Simulation summary

Calculations on Al8P3NAs4 (R3m) with revPBE yield a formation energy of -0.5 eV per atom.

With SCAN, we obtain for SnSiO4 (P-3m1) (remark: doubtful: it includes the strain energy of another functional's geometry) a formation energy of -2.0 eV per atom.

With DFT-PBEsol, we obtain for Au3In2Sn intermetallic (C2/m) a formation energy of -0.1 eV per atom.

Calculations on TiSSe (P63mc) with DFT-r2SCAN (remark: doubtful: it includes the strain energy of another functional's geometry) yield a formation energy of -1.2 eV per atom.